| formula | symmetry | functional | result |
|---|---|---|---|
| Ag2MgInF7 | Imma | r2SCAN | EFG Vzz (Mg) -1.35 ×10²¹ V/m²; Mg quadrupolar asymmetry parameter ηQ 0.18; Mg quadrupolar coupling magnitude 6.50 MHz; highest ν_NQR(Mg) 1.94 MHz; EFG Vzz (In) 5.37 ×10²¹ V/m²; In quadrupolar asymmetry parameter ηQ 0.48 |
| BaCaZn17 | R3m | r2SCAN | imaginary part of the interband dielectric function at 0.5 eV 141; imaginary part of the interband dielectric function at 0.75 eV 77; imaginary part of the interband dielectric function at 1 eV 46; imaginary part of the interband dielectric function at 1.25 eV 36; imaginary part of the interband dielectric function at 1.5 eV 37; imaginary part of the interband dielectric function at 2 eV 34 |